Simulation summary

Calculations on orthorhombic Ac<sub>4</sub>Cu<sub>2</sub>Ag<sub>2</sub>O<sub>4</sub>SeS<sub>3</sub> (Fmm2, no. 42) with HSEsol (remark: doubtful: it includes the strain energy of another functional's geometry) yield an enthalpy of mixing ΔH<sub>mix</sub> from the I4mm end members Ac<sub>4</sub>Cu<sub>4</sub>O<sub>4</sub>SeS<sub>3</sub> and Ac<sub>4</sub>Ag<sub>4</sub>O<sub>4</sub>SeS<sub>3</sub> of 22.16 meV/atom.